Computed values

RPBE//r2SCAN+rVV10 run on (2×1)-reconstructed Si(100) surface with one NH2/H pair on every dimer and all NH2 on the same side of the row, etch step (*Si)2(*SiH)Si(NH2) + HF(g) → (*Si)2SiF(NH2) + *SiH2 (HF breaking the Si-Si dimer bond), 1.18 nm² surface cell (remark: not checked against measurements) finished: energy change on adsorption of the intact reactant (negative if bound) = -0.50 eV, energy of the product state with respect to the non-interacting reactants = -0.84 eV